DFT results

BCl$_{3}$ [P6$_{3}$/m] (at 8 GPa) was studied in PET-OMat-S+D3(BJ) (machine-learned potential), where its modulus of rigidity (Hill average) equals 20.29 GPa, its aggregate Young's modulus Y (VRH) equals 53.13 GPa, its elastic tensor component C$_{11}$ equals 91.93 GPa, its elastic tensor component C$_{12}$ equals 27.68 GPa, its elastic tensor component C$_{13}$ equals 26.78 GPa and its elastic tensor component C$_{33}$ equals 74.12 GPa. gillespite-type CrSrSi$_{4}$O$_{10}$ was studied in HISS, where its modulus of rigidity (Hill average) equals 39.10 GPa, its aggregate Young's modulus Y (VRH) equals 103.7 GPa, its elastic tensor component C$_{11}$ equals 211.3 GPa, its elastic tensor component C$_{12}$ equals 92.18 GPa, its elastic tensor component C$_{13}$ equals 60.21 GPa and its elastic tensor component C$_{33}$ equals 107.9 GPa. Within PET-MAD-S 1.6 (machine-learned potential), Ga2Al2N3Sb [R3m] (remark: doubtful: the cell is unstable against strain in DFT) is found to have a modulus of rigidity (Hill average) of 29.05 GPa, an aggregate Young's modulus Y (VRH) of 79.32 GPa, an elastic tensor component C$_{11}$ of 235.9 GPa, an elastic tensor component C$_{12}$ of 94.13 GPa, an elastic tensor component C$_{13}$ of 18.08 GPa and an elastic tensor component C$_{33}$ of 178.2 GPa. Au$_{2}$SiSe$_{3}$ [Cmc2$_{1}$] was studied in PET-OMAD-S (machine-learned potential), where its modulus of rigidity (Hill average) equals 9.56 GPa, its aggregate Young's modulus Y (VRH) equals 24.29 GPa, its Poisson's ratio (Hill) equals 0.271, its longitudinal wave speed c$_{L}$ in a polycrystal equals 2.031 km/s, its shear sound speed (polycrystalline) equals 1.139 km/s and its Debye temperature derived from elastic moduli equals 129.5 K. Sc$_{7}$YN$_{8}$ [R-3m] was studied in SevenNet-0 (machine-learned potential), where its modulus of rigidity (Hill average) equals 98.82 GPa, its aggregate Young's modulus Y (VRH) equals 251.5 GPa, its elastic tensor component C$_{11}$ equals 318.4 GPa, its elastic tensor component C$_{12}$ equals 120.4 GPa, its elastic tensor component C$_{13}$ equals 113.2 GPa and its elastic tensor component C$_{33}$ equals 328.7 GPa. Zn$_{2}$RbBr$_{5}$ [C2] was studied in PET-MAD-S 1.6 (machine-learned potential), where its modulus of rigidity (Hill average) equals 4.74 GPa, its aggregate Young's modulus Y (VRH) equals 12.35 GPa, its Poisson's ratio (Hill) equals 0.302, its longitudinal wave speed c$_{L}$ in a polycrystal equals 2.069 km/s, its shear sound speed (polycrystalline) equals 1.103 km/s and its Debye temperature derived from elastic moduli equals 114.6 K. Within r2SCAN meta-GGA, ZnMgGe [P6$_{3}$/mmc] is found to have a modulus of rigidity (Hill average) of 22.53 GPa, an aggregate Young's modulus Y (VRH) of 60.28 GPa, an elastic tensor component C$_{11}$ of 150.4 GPa, an elastic tensor component C$_{12}$ of 79.41 GPa, an elastic tensor component C$_{13}$ of 22.10 GPa and an elastic tensor component C$_{33}$ of 73.07 GPa. Within MACE-MPA-0 (machine-learned potential), MoFeMn$_{2}$O$_{6}$ [R3] is found to have a modulus of rigidity (Hill average) of 32.35 GPa, an aggregate Young's modulus Y (VRH) of 88.24 GPa, an elastic tensor component C$_{11}$ of 177.1 GPa, an elastic tensor component C$_{12}$ of 99.80 GPa, an elastic tensor component C$_{13}$ of 65.34 GPa and an elastic tensor component C$_{33}$ of 162.7 GPa. Within GFN1-xTB (tight binding), Ga$_{6}$As$_{5}$Sb [P3m1] is found to have a modulus of rigidity (Hill average) of 24.92 GPa, an aggregate Young's modulus Y (VRH) of 65.16 GPa, an elastic tensor component C$_{11}$ of 91.53 GPa, an elastic tensor component C$_{12}$ of 43.48 GPa, an elastic tensor component C$_{13}$ of 32.40 GPa and an elastic tensor component C$_{33}$ of 107.2 GPa. Au$_{7}$Si [Fm-3m] was studied in PET-OMat-S (machine-learned potential), where its modulus of rigidity (Hill average) equals 6.86 GPa, its aggregate Young's modulus Y (VRH) equals 20.24 GPa, its elastic tensor component C$_{11}$ equals 135.5 GPa, its elastic tensor component C$_{12}$ equals 129.9 GPa, its elastic tensor component C$_{44}$ equals 12.30 GPa and its Poisson's ratio (Hill) equals 0.474. Ti4WMn5 [P4/mmm] was studied in PET-OMat-S (machine-learned potential), where its modulus of rigidity (Hill average) equals 71.96 GPa, its aggregate Young's modulus Y (VRH) equals 190.4 GPa, its elastic tensor component C$_{11}$ equals 332.1 GPa, its elastic tensor component C$_{12}$ equals 111.9 GPa, its elastic tensor component C$_{13}$ equals 103.4 GPa and its elastic tensor component C$_{33}$ equals 313.4 GPa. InRu$_{2}$Pa [Fm-3m] was studied in DFT (PBEsol), where its modulus of rigidity (Hill average) equals 24.87 GPa, its aggregate Young's modulus Y (VRH) equals 71.50 GPa, its elastic tensor component C$_{11}$ equals 220.1 GPa, its elastic tensor component C$_{12}$ equals 174.9 GPa, its elastic tensor component C$_{44}$ equals 26.53 GPa and its Poisson's ratio (Hill) equals 0.437. Within PET-OMat-S (machine-learned potential), NaCl-type NpS is found to have a modulus of rigidity (Hill average) of 44.00 GPa, an aggregate Young's modulus Y (VRH) of 112.4 GPa, an elastic tensor component C$_{11}$ of 230.3 GPa, an elastic tensor component C$_{12}$ of 11.25 GPa, an elastic tensor component C$_{44}$ of 21.29 GPa and a Poisson's ratio (Hill) of 0.278. Bi$_{2}$Zn$_{2}$Ba [I4/mmm] was studied in MACE-MPA-0 (machine-learned potential), where its modulus of rigidity (Hill average) equals 10.92 GPa, its aggregate Young's modulus Y (VRH) equals 29.88 GPa, its elastic tensor component C$_{11}$ equals 42.85 GPa, its elastic tensor component C$_{12}$ equals 33.10 GPa, its elastic tensor component C$_{13}$ equals 33.72 GPa and its elastic tensor component C$_{33}$ equals 56.28 GPa. IrTa$_{4}$ [I4/m] was studied in PET-OMat-S (machine-learned potential), where its modulus of rigidity (Hill average) equals 76.03 GPa, its aggregate Young's modulus Y (VRH) equals 204.9 GPa, its elastic tensor component C$_{11}$ equals 321.8 GPa, its elastic tensor component C$_{12}$ equals 161.5 GPa, its elastic tensor component C$_{13}$ equals 188.3 GPa and its elastic tensor component C$_{33}$ equals 293.1 GPa. Sr$_{3}$Sc$_{3}$Ge$_{2}$NbO$_{14}$ [P321] was studied in MACE-MPA-0 (machine-learned potential), where its modulus of rigidity (Hill average) equals 16.77 GPa, its aggregate Young's modulus Y (VRH) equals 47.40 GPa, its elastic tensor component C$_{11}$ equals 112.2 GPa, its elastic tensor component C$_{12}$ equals 96.24 GPa, its elastic tensor component C$_{13}$ equals 54.13 GPa and its elastic tensor component C$_{33}$ equals 189.0 GPa. Within EAM (force field), Ni$_{5}$Fe$_{7}$ [Pmm2] is found to have a modulus of rigidity (Hill average) of 38.45 GPa, an aggregate Young's modulus Y (VRH) of 105.6 GPa, a Poisson's ratio (Hill) of 0.373, a longitudinal wave speed c$_{L}$ in a polycrystal of 4.773 km/s, a shear sound speed (polycrystalline) of 2.147 km/s and a Debye temperature derived from elastic moduli of 320.7 K. Within SevenNet-l3i5 (machine-learned potential), Al$_{2}$Pt$_{4}$MnCr [P4/mmm] (remark: not the ground state) is found to have a modulus of rigidity (Hill average) of 44.20 GPa, an aggregate Young's modulus Y (VRH) of 122.9 GPa, an elastic tensor component C$_{11}$ of 218.1 GPa, an elastic tensor component C$_{12}$ of 154.9 GPa, an elastic tensor component C$_{13}$ of 172.1 GPa and an elastic tensor component C$_{33}$ of 278.2 GPa. Cd$_{2}$HgS$_{2}$Se [P3m1] was studied in DFT (PBEsol), where its modulus of rigidity (Hill average) equals 15.92 GPa, its aggregate Young's modulus Y (VRH) equals 43.74 GPa, its elastic tensor component C$_{11}$ equals 84.21 GPa, its elastic tensor component C$_{12}$ equals 46.80 GPa, its elastic tensor component C$_{13}$ equals 41.88 GPa and its elastic tensor component C$_{33}$ equals 90.57 GPa. Mo$_{2}$W$_{5}$Nb [P4/mmm] was studied in PET-OMat-S (machine-learned potential), where its modulus of rigidity (Hill average) equals 118.3 GPa, its aggregate Young's modulus Y (VRH) equals 309.5 GPa, its frequency of the highest optical mode at Γ in the computed cell equals 266.4 cm⁻¹, its energy per atom referenced to the I4/mmm atomic arrangement equals -1.111 meV atom⁻¹, its Poisson's ratio (Hill) equals 0.308 and its longitudinal wave speed c$_{L}$ in a polycrystal equals 5.269 km/s. Ca2CrN3 [P-1] was studied in DFT (PBEsol), where its modulus of rigidity (Hill average) equals 53.51 GPa, its aggregate Young's modulus Y (VRH) equals 137.9 GPa, its Poisson's ratio (Hill) equals 0.289, its longitudinal wave speed c$_{L}$ in a polycrystal equals 7.052 km/s and its shear sound speed (polycrystalline) equals 3.842 km/s. Within MACE-MPA-0 (machine-learned potential), Zn$_{2}$SnCaO$_{4}$ [P2/m] is found to have a modulus of rigidity (Hill average) of 23.77 GPa, an aggregate Young's modulus Y (VRH) of 66.68 GPa, a Poisson's ratio (Hill) of 0.403, a longitudinal wave speed c$_{L}$ in a polycrystal of 5.026 km/s, a shear sound speed (polycrystalline) of 2.027 km/s and a Debye temperature derived from elastic moduli of 293.1 K. Within PET-OMat-S (machine-learned potential), Ga$_{2}$AgCuW$_{4}$ [Pm] is found to have a modulus of rigidity (Hill average) of 49.72 GPa, an aggregate Young's modulus Y (VRH) of 134.9 GPa, a Poisson's ratio (Hill) of 0.356, a longitudinal wave speed c$_{L}$ in a polycrystal of 4.039 km/s, a shear sound speed (polycrystalline) of 1.908 km/s and a Debye temperature derived from elastic moduli of 254.2 K. Within EAM (force field), AuPdTa$_{6}$ [P4/mmm] is found to have a modulus of rigidity (Hill average) of 55.26 GPa, an aggregate Young's modulus Y (VRH) of 150.5 GPa, an elastic tensor component C$_{11}$ of 228.9 GPa, an elastic tensor component C$_{12}$ of 155.8 GPa, an elastic tensor component C$_{13}$ of 159.4 GPa and an elastic tensor component C$_{33}$ of 220.2 GPa. Within r2SCAN meta-GGA, Ru$_{3}$Re [P6$_{3}$/mmc] is found to have a modulus of rigidity (Hill average) of 217.6 GPa, an aggregate Young's modulus Y (VRH) of 542.3 GPa, an elastic tensor component C$_{11}$ of 629.5 GPa, an elastic tensor component C$_{12}$ of 216.1 GPa, an elastic tensor component C$_{13}$ of 196.6 GPa and an elastic tensor component C$_{33}$ of 732.1 GPa. CdRb$_{2}$SiTe$_{4}$ [I-42m] was studied in PET-OMAD-S (machine-learned potential), where its modulus of rigidity (Hill average) equals 8.51 GPa, its aggregate Young's modulus Y (VRH) equals 21.82 GPa, its elastic tensor component C$_{11}$ equals 28.13 GPa, its elastic tensor component C$_{12}$ equals 9.45 GPa, its elastic tensor component C$_{13}$ equals 7.98 GPa and its elastic tensor component C$_{33}$ equals 46.08 GPa. Within PET-MAD-S 1.6 (machine-learned potential), MgZn3SeTe3 [P3m1] is found to have a modulus of rigidity (Hill average) of 20.61 GPa, an aggregate Young's modulus Y (VRH) of 53.63 GPa, an elastic tensor component C$_{11}$ of 74.38 GPa, an elastic tensor component C$_{12}$ of 30.97 GPa, an elastic tensor component C$_{13}$ of 25.86 GPa and an elastic tensor component C$_{33}$ of 91.18 GPa. Within MACE-MPA-0 (machine-learned potential), NbY$_{6}$S$_{12}$ [R-3] is found to have a modulus of rigidity (Hill average) of 15.96 GPa, an aggregate Young's modulus Y (VRH) of 43.87 GPa, an elastic tensor component C$_{11}$ of 80.59 GPa, an elastic tensor component C$_{12}$ of 55.35 GPa, an elastic tensor component C$_{13}$ of 41.24 GPa and an elastic tensor component C$_{33}$ of 87.97 GPa. Within PET-OMat-S (machine-learned potential), AgUP$_{2}$ [I4/mmm] is found to have a modulus of rigidity (Hill average) of 49.80 GPa, an aggregate Young's modulus Y (VRH) of 128.2 GPa, an elastic tensor component C$_{11}$ of 170.2 GPa, an elastic tensor component C$_{12}$ of 78.72 GPa, an elastic tensor component C$_{13}$ of 71.63 GPa and an elastic tensor component C$_{33}$ of 131.3 GPa. Within PET-OMat-S (machine-learned potential), Ga$_{3}$IrTi$_{2}$ [R-3m] is found to have a modulus of rigidity (Hill average) of 79.55 GPa, an aggregate Young's modulus Y (VRH) of 202.3 GPa, an elastic tensor component C$_{11}$ of 228.7 GPa, an elastic tensor component C$_{12}$ of 92.25 GPa, an elastic tensor component C$_{13}$ of 102.0 GPa and an elastic tensor component C$_{33}$ of 289.2 GPa. CoFe$_{2}$Ni$_{3}$ [Amm2] was studied in PET-OMat-S (machine-learned potential), where its modulus of rigidity (Hill average) equals 73.78 GPa, its aggregate Young's modulus Y (VRH) equals 189.5 GPa, its Poisson's ratio (Hill) equals 0.284, its longitudinal wave speed c$_{L}$ in a polycrystal equals 5.311 km/s, its shear sound speed (polycrystalline) equals 2.916 km/s and its Debye temperature derived from elastic moduli equals 434.4 K. Y4In3GaO12 [P-1] was studied in MACE-MPA-0 (machine-learned potential), where its modulus of rigidity (Hill average) equals 61.59 GPa, its aggregate Young's modulus Y (VRH) equals 163.0 GPa, its Poisson's ratio (Hill) equals 0.323, its longitudinal wave speed c$_{L}$ in a polycrystal equals 6.177 km/s, its shear sound speed (polycrystalline) equals 3.157 km/s and its Debye temperature derived from elastic moduli equals 448.7 K.